Computed values

[rev-vdW-DF2//r2SCAN+rVV10] amorphous SiO2 with 4.1 OH per nm², reaction O-H* + Hf(MeCp)2Me(OMe) → O-Hf(MeCp)2(OMe)* + CH4 (Hf(MeCp)2Me(OMe) = methoxo(methyl)bis(methylcyclopentadienyl)hafnium) at a full inhibitor layer of bis(dimethylamino)dimethylsilane (bound by SiMe2(NMe2)2 + H* → SiC4H12N* + C2H7N; 2.1 per nm²), less one molecule per cell,, 1.45 nm² cell (remark: not checked against measurements; one patch of a glass that a learned potential made; the reference layer relaxed to a lower form; the slab has a lower form): ETS − E(separated reactants) = 0.37 eV, activation energy from the adsorbed state = 1.23 eV, TS energy on the inhibited surface relative to that on the uninhibited surface, each at its best site = 1.09 eV, reaction energy with the products still adsorbed, referenced to the separated reactants = -2.03 eV, energy of the separated products relative to the separated reactants = -1.91 eV